Th5Pb4 (space group P63/mcm, No. 193), (11-22) surface plane | r²SCAN | ΔE_ads of undissociated NH3 at the r²SCAN level -1.06 eV
Ba5In2Sb6 (space group Pbam, No. 55), (0 4 1) surface plane | r²SCAN | ΔE_ads of undissociated NH3 at the r²SCAN level -0.79 eV
LuSi2 (lutetium disilicide) (space group P6/mmm, No. 191), (10-11) surface plane | r²SCAN | ΔE_ads of undissociated NH3 at the r²SCAN level -0.99 eV
Tb2SeS (space group R-3m, No. 166), (10-14) surface plane | r²SCAN | ΔE_ads of undissociated NH3 at the r²SCAN level -0.90 eV